Simulation summary

Q: What does ωB97X-D3(BJ) give for the activated complex through which Si₂H₆ oxidatively adds to Co(CO)₂(NO) in the gas phase to yield Co(SiH₃)₂(CO)₂(NO) (elementary reaction 2 of 2 in the spin-singlet route) (remark: spin-contaminated)?
A: The absolute value of the imaginary frequency is 89 cm^-1, the length of the additional C-Si bond between the two reactants is 2.61 Å, the Mayer bond order of the extra carbon–silicon bond connecting the two reactant fragments is 0.19, the d(N–Si) of the shorter extra bond linking the two reactants is 2.63 Å, the Mayer bond order of the shorter additional N-Si bond between the two reactants is 0.20 and the nitrogen–silicon interatomic distance (longer additional reactant–reactant bond) is 2.91 Å.

Task: estimate the ωB97X-D3(BJ) result for the transition state for HfI₄ + SiF(OSiH₃)₃ → HfFI₃ + SiI(OSiH₃)₃ in the gas phase (singlet path; second reactant: a molecular model of a fluoride; surface modeled: silica) (remark: another of the model's groups binds in the highest saddle, which may lie too low).
Answer: absolute value of the imaginary frequency 80 cm^-1, length of the additional Hf-O bond between the two reactants 2.29 Å, Mayer bond order of the extra hafnium–oxygen bond connecting the two reactant fragments 0.32 and Hirshfeld group charge Q of the atoms originating from the first reactant -0.02 e

Q: What does ωB97X-D3(BJ) give for the gas-phase TS for protolytic formation of HfF₃I from HfF₄ and HI with release of HF (singlet PES)?
A: The absolute value of the imaginary frequency is 609 cm^-1 and the Hirshfeld group charge Q of the atoms originating from the first reactant is -0.09 e.

Task: estimate the ωB97X-D3(BJ) result for the transition state for the protolysis reaction Rh(CH₂CHCH₂)₃ + (CH₃)₃CNH₂ → Rh((CH₃)₃CNH)(CH₂CHCH₂)₂ + CH₃CHCH₂ in the gas phase (singlet PES).
Answer: absolute value of the imaginary frequency 1111 cm^-1 and Hirshfeld group charge Q of the atoms originating from the first reactant 0.07 e

Q: What does ωB97X-D3(BJ) give for the transition state of the gas-phase reaction Ru(dmpd)2 + Si(NH2)4 → Ru(NHSi(NH2)3)(dmpd) + Hdmpd (singlet path; second reactant: a molecular model of an amino group; surface modeled: silicon nitride; Hdmpd: 2,4-dimethyl-1,3-pentadiene, dmpd: 2,4-dimethylpentadienyl)?
A: The absolute value of the imaginary frequency is 1125 cm^-1 and the Hirshfeld group charge Q of the atoms originating from the first reactant is 0.10 e.

Q: What does ωB97X-D3(BJ) give for the gas-phase ligand-exchange TS for AlH(CH₃)₂ + SiCl₄ → AlH(CH₃)Cl + SiCl₃CH₃ (singlet PES)?
A: The absolute value of the imaginary frequency is 190 cm^-1 and the Hirshfeld group charge Q of the atoms originating from the first reactant is -0.03 e.

Task: estimate the ωB97X-D3(BJ) result for the transition state of the gas-phase ligand exchange SiCl4 + BH3 → SiHCl3 + BH2Cl (singlet path).
Answer: absolute value of the imaginary frequency 119 cm^-1, length of the additional Si-B bond between the two reactants 2.32 Å, Mayer bond order of the extra silicon–boron bond connecting the two reactant fragments 0.24 and Hirshfeld group charge Q of the atoms originating from the first reactant 0.11 e

Task: estimate the ωB97X-D3(BJ) result for the transition state of the gas-phase reaction HfCp2Cl2 + HOSiH2OSiH2OH → Hf(OSiH2OSiH2OH)CpCl2 + CpH (singlet path; second reactant: a molecular model of a pair of neighbouring silanols; surface modeled: silica).
Answer: absolute value of the imaginary frequency 1248 cm^-1 and Hirshfeld group charge Q of the atoms originating from the first reactant 0.15 e

Q: What does ωB97X-D3(BJ) give for the transition state of the gas-phase reaction Hf(CH3O)3Cp + HOSiH2OSiH2OH → Hf(OSiH2OSiH2OH)(CH3O)3 + CpH (singlet path, step 1 of 2; path: direct proton transfer from the second OH; second reactant: a molecular model of a pair of neighbouring silanols; surface modeled: silica)?
A: The absolute value of the imaginary frequency is 1244 cm^-1, the length of the additional Hf-O bond between the two reactants is 2.16 Å, the Mayer bond order of the extra hafnium–oxygen bond connecting the two reactant fragments is 0.53 and the Hirshfeld group charge Q of the atoms originating from the first reactant is 0.00 e.

Q: What does ωB97X-D3(BJ) give for the transition state of the gas-phase silylation Ir(acac)(cod) + SiH4 → Ir(SiH3)(cod) + Hacac (singlet path, step 2 of 2; Hacac: acetylacetone (enol), acac: acetylacetonate, cod: 1,5-cyclooctadiene)?
A: The absolute value of the imaginary frequency is 152 cm^-1, the length of the additional Ir-H bond between the two reactants is 1.58 Å, the Mayer bond order of the extra iridium–hydrogen bond connecting the two reactant fragments is 0.76 and the Hirshfeld group charge Q of the atoms originating from the first reactant is 0.12 e.

Task: estimate the ωB97X-D3(BJ) result for the transition state of the gas-phase ligand exchange Pt(MeCp)(CH3)3 + AlCl3 → Pt(MeCp)(CH3)2Cl + Al(CH3)Cl2 (singlet PES).
Answer: absolute value of the imaginary frequency 114 cm^-1 and Hirshfeld group charge Q of the atoms originating from the first reactant 0.49 e

Task: estimate the ωB97X-D3(BJ) result for the transition state of the gas-phase reaction HfCpCl3 + SiH3OH → Hf(OSiH3)Cl3 + CpH (singlet path; second reactant: a molecular model of a lone silanol, in its smallest model; surface modeled: silica).
Answer: absolute value of the imaginary frequency 1176 cm^-1 and Hirshfeld group charge Q of the atoms originating from the first reactant 0.05 e